Calculated properties

compound  theory  remark  log₁₀ of the forward rate constant k_f (s⁻¹) at 200 °C  log₁₀ of the forward rate constant k_f (s⁻¹) at 300 °C  log₁₀ of the forward rate constant k_f (s⁻¹) at 400 °C
AlClI(a) → AlI(a) + Cl(a) on RhAl(110)-Al/Rh  harmonic transition-state theory on RPBE//rev-vdW-DF2  a pose with a barely broken bond is lower; a lower path, on which other bonds change too, may exist  6.2  7.2  8.0